compound; symmetry; system; functional; remark; square-wire resistivity at 295 K and 5 nm linewidth [μΩ cm]; square-wire resistivity at 295 K and 10 nm linewidth [μΩ cm]; square-wire resistivity at 295 K and 20 nm linewidth [μΩ cm]
orthorhombic TiNi2Cu; Pmmn, orthorhombic; top-surface normal (101), J in the surface plane, J ⊥ [010], single crystal, p = 0, b > a setting; r2SCAN + a Boltzmann size-effect model; "not checked against measurements; its bulk resistivity comes from a calculation that missed its lab check"; 55.8; 37.2; 28.0